compound & case & functional & remark & Hf 4f7/2 core-level shift with respect to the substrate line [eV] & Hf 4f7/2 XPS shift due to initial-state effects, measured from the substrate's own peak [eV] & Hf 4f7/2 XPS shift due to final-state effects, measured from the substrate's own peak [eV] \\
\hline
(001)-oriented monoclinic HfO$_2$ after surface hydroxylation (7.6 × 10¹⁴ OH/cm² in bridging sites) & surface Hf atom (bonded to 6 O, and to N of the adsorbate; 0.9 Å below the adsorbate-free surface's top heavy atom) beside the adsorbed product of the step O-H* + O-Hf(C5H5)(NMe2)2* → (O)2Hf(C5H5)(NMe2)* + HNMe2 (earlier: HfCp(NMe2)3 binds at O-H and loses NMe2 as HNMe2), adsorption density 0.95 nm⁻² & r2SCAN ΔSCF on r2SCAN+rVV10 geometries & its lab check passed, but had no case like this; the product may have lower forms; less sure for a transition metal in a compound & -0.06 & -0.12 & 0.06 \\